Simulation summary

ZnGaSn₂ (P4/mmm, No. 123) | r2SCAN meta-GGA | ratio of absorption cross-section to particle volume for a small sphere suspended in water at wavelengths of 400 to 700 nm: 3.3 μm²/μm³ | ratio of absorption cross-section to particle volume for a small sphere suspended in water at wavelengths of 700 to 1350 nm: 0.96 μm²/μm³
Sr₃Sn₄ (Immm, No. 71) | r2SCAN meta-GGA | ratio of absorption cross-section to particle volume for a small sphere suspended in water at wavelengths of 400 to 700 nm: 11 μm²/μm³ | ratio of absorption cross-section to particle volume for a small sphere suspended in water at wavelengths of 700 to 1350 nm: 9.8 μm²/μm³